Calculated properties

| compound | space group | theory | bulk modulus [GPa] |
|---|---|---|---|
| β-Hf$_2$O$_9$P$_2$ | - | r²SCAN | 169 |
| Ga$_4$NiLu | Cmcm | r²SCAN | 103 |
| Sn$_3$Al$_2$Ba$_3$ | Cmcm | r²SCAN | 32 |
| Zn$_{16}$Ni$_7$Sc$_6$ | Fm$\bar{3}$m | r²SCAN | 118 |
| Cu$_5$RuY$_6$ | Cmmm | r²SCAN | 80 |
| Ti4TaIr | C2/m | r²SCAN | 163 |
| Au$_3$Ba$_8$ | R$\bar{3}$ | r²SCAN | 13 |
| Zn$_4$LaCa$_2$ | Immm | r²SCAN | 41 |